First-principles data

compound	space group	case	method	result
antifluorite potassium telluride	-	under uniaxial strain of +2% in the [001] direction, other dimensions fixed	r2SCAN meta-GGA	mean distance to the nearest neighbour 3.568 Å; shortest distance from K to its first shell of neighbours 3.568 Å; longest distance from K to its first shell of neighbours 3.568 Å
tetragonal TiCu	P4/mmm	using the MoCu cell parameters	DFT (PBEsol)	mean distance to the nearest neighbour 2.555 Å; mean distance from the Ti site to its 12 nearest neighbours 2.669 Å
LaB6	Pm-3m	+3% uniaxial strain along [001], other dimensions held	DFT (PBEsol)	mean distance to the nearest neighbour 1.865 Å; shortest distance from La to its first shell of neighbours 3.042 Å; longest distance from La to its first shell of neighbours 3.077 Å
tetragonal ordered In0.25Al0.75P	P-4m2	using the InGa3P4 cell parameters	DFT (PBEsol)	mean distance to the nearest neighbour 2.384 Å; mean distance from the Al site to its 4 nearest neighbours 2.369 Å
AlB2-type scandium diboride	-	+4.5% [11-20]/[0001] shear strain	DFT (PBEsol)	mean distance to the nearest neighbour 2.023 Å; shortest distance from B to its first shell of neighbours 1.805 Å; longest distance from B to its first shell of neighbours 1.806 Å
zincblende gallium(III) phosphide	F-43m	+1% (001) biaxial strain, out-of-plane dimension fixed	DFT (PBEsol)	mean distance to the nearest neighbour 2.370 Å; shortest distance from P to its first shell of neighbours 2.370 Å; longest distance from P to its first shell of neighbours 2.370 Å
hexagonal VNb2CN2	P-6m2	using the TaNb2CN2 cell parameters	DFT (PBEsol)	mean distance to the nearest neighbour 2.200 Å; mean distance from the V site to its 6 nearest neighbours 2.150 Å
antifluorite potassium selenide	Fm-3m	using the K2S cell parameters	DFT (PBEsol)	mean distance to the nearest neighbour 3.180 Å; mean distance from the Se site to its 8 nearest neighbours 3.180 Å